First-principles data

crystal, symmetry, case, functional, remark, result
reaction SiH2I2* → SiH2I* + I* on Si-terminated Mo3Si(110) precovered with 3.7 N(CH3)2 per nm², -, supercell area of 1.35 nm², harmonic transition-state theory on RPBE//rev-vdW-DF2, "the layer rearranges into a higher form than its reference, and a lower one may exist; the search may have missed a lower arrangement of the layer; the reactant is unbound in this method, so this means little", log10 k_fwd (s⁻¹) at 200 °C 11.2; log10 k_fwd (s⁻¹) at 300 °C 11.4; log10 k_fwd (s⁻¹) at 400 °C 11.6
clean Rh(111), -, "band of the rock of CH2 bonded to C and Rh (one mode per cell) at the reacting site after the step ZnEt2 → ZnEt* + Et*, 1.0 nm² surface cell", rev-vdW-DF2, such values missed their lab check in r2SCAN+rVV10; the product may have lower forms, band position (harmonic approximation) 591 cm⁻¹
polar orthorhombic (Pca21) HfO2 with La on 6.25% of the cation sites and compensating vacancies on 1.56% of the O sites, -, "(001) film at +3% biaxial strain, one quasi-random Hf30La2O63 cell, lowest unconstrained path found for polarization reversal in 32 formula units", LDA, not checked against measurements, ferroelectric switching energy barrier 36.5 meV per formula unit
gas-phase ligand exchange between B(CH3)3 and GeH4 to form BH(CH3)2 and GeH3CH3, -, -, ωB97X-D3(BJ), -, r(B–C) of the reacting bond in the first reactant 1.58 angstrom; Mayer bond order of the reacting B-C bond in the first reactant 1.19; q_Hirshfeld(B) in the first reactant 0.20 e; Ge–H interatomic distance for the bond undergoing reaction in the second reactant 1.53 angstrom; Mayer bond order of the second reactant's reacting germanium–hydrogen bond 0.96; Hirshfeld charge on Ge in the second reactant 0.24 e
adsorbed CH3N(CH3)CHCH2 on Al-terminated NiAl(100), -, -, optB88-vdW//rev-vdW-DF2, the same calculation in rev-vdW-DF2 missed its lab check, adsorption energy (negative values indicate binding) -2.50 eV; formation energy w.r.t. CH4(g) + NH3(g) + H2(g) 1.87 eV
reactant complex of the gas-phase abstraction Pt(CH3)2(cod) + Br → Pt(CH2)(CH3)(cod) + HBr, -, "doublet; cod: 1,5-cyclooctadiene", ωB97M-V//ωB97X-D3(BJ), not checked against measurements, "enthalpy minus the summed enthalpies of the isolated reactants, all at 298 K -97.6 kJ mol⁻¹"
"La,Ta-codoped polar orthorhombic Hf0.5Zr0.5O2 (Pca2₁) with 6.25% La and 6.25% Ta on the cation sites", -, "epitaxially strained to the (001) plane of the polar phase at 0% biaxial strain, in its own lowest-energy orientation, single Hf14Zr14La2Ta2O64 SQS", HSE06 on r2SCAN+rVV10 geometries, not checked against measurements, highest occupied state relative to that of the polar Pca2_1 film (anion alignment) 0.00 eV; conduction-band offset relative to the polar Pca21 film (anion-aligned) 0.00 eV
amorphous In-Ga-Zn oxide (In:Ga:Zn = 3:2:1), -, "O atom (bonded to 4 In at 2.19 to 2.24 Å), defect-free, quenched sample 7", r²SCAN, such values missed their lab check; a learned potential made the glass, oxygen-17 quadrupolar coupling C_Q 2.36 MHz; electric field gradient asymmetry parameter 0.66
reaction Ir(hfac)(CO)2* + O* → Ir(hfac)(CO)* + CO2* on Ir(111) precovered with 5.0 O per nm², -, "1.61 nm² cell, hfac: hexafluoroacetylacetonate", r2SCAN+rVV10//rev-vdW-DF2, "the same calculation in rev-vdW-DF2 missed its lab check on clean surfaces' barriers; the barrier may be far too high, as the path may not begin at the reactant's lowest pose; the barrier may be too low, as DFT didn't follow the whole path; DFT didn't follow the whole path", "E_TS − E_IS, with the reactants adsorbed separately as the initial state 2.32 eV"
F_i beneath the ferromagnetic Co(0001) surface, -, "F areal density 2.1 nm⁻², energetically preferred site in the top 2.15 Å of the solid", r2SCAN+rVV10 on rescaled rev-vdW-DF2 geometries, the same calculation in rev-vdW-DF2 missed its lab check on pure metals, F absorption energy relative to gas-phase HF − ½ H2 (negative = exothermic) 3.30 eV; relative energy vs. surface F 4.21 eV
NbN, No. 225, "under (110)[001] shear, all other stress components relaxed", r²SCAN, "in r2SCAN the structure is unstable, or nearly so, even before it's strained; past the peak, where the crystal may have given way", relative volume change at 49% shear strain 4.9 %
α-cristobalite SiO2(101) slab with single (Q3) silanols at a coverage of 4.9 nm⁻², -, "C atom (in C3H8O3V; bonded to 3 H and C; one of 2 alike) of the adsorbed product of the step O-VO(OiPr)2* + H2O → O-VO(OH)(OiPr)* + iPrOH (earlier: VO(OiPr)3 binds at O-H and loses OiPr as iPrOH), surface concentration Γ = 0.61 nm⁻²", r2SCAN ΔSCF on r2SCAN+rVV10 geometries, "its lab check passed, but had no case like this; the product may have lower forms", "E_B(C 1s) (adsorbate-free surface E_vac = 0, calibrated to one experimental line) 290.12 eV"